First-principles data

| Formula | Symmetry | System | Functional | Result |
|---|---|---|---|---|
| Ti2Te3 | P-31c, #163 | +0.8% uniaxial strain along [0001] | DFT (PBEsol) | mean density of states in a window of roughly ±0.4 eV centred on E_F 0.718 states/eV per atom; ΔE vs. the undeformed cell 0.203 meV per atom; uniaxial stress σ (positive in tension) 0.575 GPa |
| Pb2TiNbO6 | P4/mmm, #123 | at 10 GPa | DFT (PBE) | mean density of states in a window of roughly ±0.2 eV centred on E_F 0.251 states/eV per atom |